compound & space group & system & theory & remark & result \\
\hline
an extra La atom in phosphosilicate glass with one P to eight Si & - & charge +2, mean over cells' lowest sites & DFT (r2SCAN) & the glass is a bond-switching model; an electronic state is unsure & Bader charge of La 2.11 e; total magnetic moment 1 Bohr magnetons \\
La-atom interstitial in amorphous SiCN:H film material with hydrogen concentration of 39 at.% & - & charge: +1, configurational average over supercells & DFT (r2SCAN) & the glass is a bond-switching model & Bader charge of lanthanum (La) at the saddle point of the diffusion hop 1.97 e; total magnetization at the diffusion saddle point 0 Bohr magnetons; nearest-neighbour distance of La at the migration saddle point 2.13 Å; network deformation energy of the glass in the activated state of the diffusion hop 6.85 eV \\
amorphous Ru$_{50}$Ta$_{50}$ with one Ru atom replaced by La & - & mean value over the sites sampled & DFT (r2SCAN) & a learned potential made the glass & Bader charge of La 0.71 e; Bader volume of La 18.1 Å3; magnetic moment of La 0.0 Bohr magnetons; first-neighbour distance of the La atom 2.59 Å \\
an extra La atom in amorphous SiO2 & - & charge +2, mean over cells' lowest sites & DFT (r2SCAN) & a learned potential made the glass; charge or spin leaves the guest in some cells & Bader charge of La 2.15 e; total magnetic moment 1 Bohr magnetons \\
an extra La atom in amorphous sp²-bonded BN & - & charge +1, mean over cells & DFT (r2SCAN) & the glass is a bond-switching model; charge or spin leaves the guest in some cells & Bader charge of lanthanum (La) at the saddle point of the diffusion hop 1.90 e; total magnetization at the diffusion saddle point 0 Bohr magnetons; nearest-neighbour distance of La at the migration saddle point 2.48 Å; network deformation energy of the glass in the activated state of the diffusion hop 2.73 eV \\
excess La atom in non-crystalline Ta$_{50}$Si$_{20}$N$_{30}$ & - & optimized from starting points in the largest free-volume pockets, avg. over sites & DFT (r2SCAN) & a learned potential made the glass & Bader charge of La at its equilibrium site 1.39 e; volume enclosed by the zero-flux surfaces around La at its equilibrium site 18.7 Å3; magnetic moment of La at its equilibrium site 0.0 Bohr magnetons; equilibrium distance between La and the closest atom 2.43 Å \\
Cu & Fm-3m & La on Cu's site at the top of the slip by 1/6[11-2] on (111) & DFT (r2SCAN) & - & Bader charge on La at the site closest to the fault plane 1.12 e; nearest-neighbor distance of La on the site nearest the fault plane 2.661 Å; QTAIM charge of La at a site remote from the fault 1.09 e; nearest-neighbor distance of La far from the fault 2.685 Å; relaxation volume far from the fault 22.4 Å3 \\
amorphous W$_{2}$N with one W atom replaced by La & - & mean value over the sites sampled & DFT (r2SCAN) & a learned potential made the glass & Bader charge of La 0.93 e; Bader volume of La 17.8 Å3; magnetic moment of La 0.0 Bohr magnetons; first-neighbour distance of the La atom 2.50 Å \\
interstitial La in fluorinated silica glass (SiOF) containing 7% F & - & charge state q = +2, lowest-energy site per supercell, averaged over supercells & DFT (r2SCAN) & the glass is a bond-switching model & Bader charge of La 1.96 e; total magnetic moment 1 Bohr magnetons \\
an extra La atom in amorphous Si3N4 & - & charge +1, mean over cells' lowest sites & DFT (r2SCAN) & a learned potential made the glass; the guest binds to a flaw of the glass in some cells & Bader charge of La 2.07 e; total magnetic moment 0 Bohr magnetons \\
single La atom inserted into an amorphous SiN:H network with 20 at.% H & - & charge state q = +2, lowest-energy site per supercell, averaged over supercells & DFT (r2SCAN) & the glass is a bond-switching model; charge or spin leaves the guest in some cells; the guest binds to a flaw of the glass in some cells & Bader charge of La 1.95 e; total magnetic moment 1 Bohr magnetons \\
Al & Fm$\bar{3}$m, No. 225 & La substituting for Al at an intrinsic stacking fault (ISF) on (111) & r2SCAN (VASP) & - & Bader charge on La at the site closest to the fault plane 0.6 e; closest lanthanum–aluminum contact at the position nearest the plane of the fault 2.980 Å; off-site shift Δr(La) at the site closest to the fault 0.09 Å; QTAIM charge of La at a site remote from the fault 0.5 e; distance from La to its nearest Al neighbor in the bulk-like region far from the fault 2.969 Å; distance of the La atom from its ideal site in the bulk-like region far from the fault 0.00 Å \\